Q: What does PBE+D3(BJ) give for 2H-WSe2 [P63/mmc] (-3.6% uniaxial strain along [0001], other dimensions held)?
A: The frequency of the lowest Γ-point optical mode (negative values denote imaginary frequencies) is 34.35 cm^-1 and the relative permittivity εr (electronic contribution, averaged over directions) is 14.02.

Q: What does Stillinger-Weber (force field) give for Cd2SSe [P-4m2] (+4.5% biaxial strain in the (001) plane, other dimensions held)?
A: The ΔE vs. the undeformed cell is 41.30 meV/atom and the mean biaxial stress (tension positive) is 5.172 GPa.